DFT results

GaHfPt₂ in P6₃/mmc, hexagonal / r²SCAN / computed band-gap energy (incl. SOC) 0.00 eV
magnesiotaaffeite-2N'2S (Al₈BeMg₃O₁₆) / r²SCAN / me* in the ab plane 0.41 m_0 / electron m* (∥ c) 0.42 m_0